Calculated properties

formula  space group  case  theory  theoretical E_g [eV]
RbKAg2Te2  P-3m1  -  HSE12s  1.4
δ-Al3Ni2  P-3m1  (11-20) surface, 4.0 Å film  HSE06  0.0